Computed values

Crystal; Symmetry; System; Method; Remark; Result
MoSi2 (molybdenum disilicide); I4/mmm; stoichiometric composition; PBEsol + transition-state theory with r²SCAN vibrations; "the same calculation in r2SCAN missed its lab check on diffusion in compounds; may not be converged with the cell's size; a lower path may exist"; "local Arrhenius slope −k_B ∂ln D/∂(1/T) at 300 °C for net-transport, non-tracer D of whole formula units within the basal plane 6.73 eV; log10 of the mass-transport (not tracer) diffusion coefficient of whole formula units in cm²/s at 100 °C in the basal plane -89.3; log10 of the mass-transport (not tracer) diffusion coefficient of whole formula units in cm²/s at 300 °C in the basal plane -57.6; log10 of the mass-transport (not tracer) diffusion coefficient of whole formula units in cm²/s at 400 °C in the basal plane -48.8"
Mg_4 on one layer of hexagonal BN (h-BN); -; adsorption only, no surface reaction; HSE06+D3(BJ)//r²SCAN+rVV10; "the same calculation in r2SCAN+rVV10 missed its lab check; a larger cell may hold a lower, longer shape"; heaped or upright minus flat-lying energy difference -0.29 eV
In replacing Hf near the interface of an amorphous HfO2 layer on amorphous In3GaZn2O8; -; 1.2 Å deep in the a-HfO2 layer measured from interface 2, bonded to 6 O; HISS; "one site in one model; involves a charge at which the stack's own anions bond to each other; the same calculation in HSE06 missed its lab check"; Fermi level above the amorphous In3GaZn2O8 VBM at which charge states +1 and -1 have equal formation energy 1.77 eV
amorphous InGaZnO_x (In/Ga/Zn molar ratio 1/4/1); -; "O atom (bonded to 3 Ga; 2.80 Å from the defect) at an O vacancy holding one H (charge +1; as H on metal; the missing O was bonded to 3 Ga; nearest metals Ga at 1.8 Å, Ga at 2.0 Å, Ga at 2.5 Å, Ga at 3.4 Å and In at 3.6 Å)"; LAK on r²SCAN geometries; "such values missed their lab check; a learned potential made the glass"; C_Q(¹⁷O) 4.70 MHz